DFT results

When a C$_{\mathrm{N}}$ center (next to 6 Al) in ordered Al$_{0.75}$Ga$_{0.25}$N in Pm-3m (on 1 of 16 sublattice sites) is calculated with SevenNet-l3i5+D3(BJ) (machine-learned potential), the substitution energy is 3.70 eV.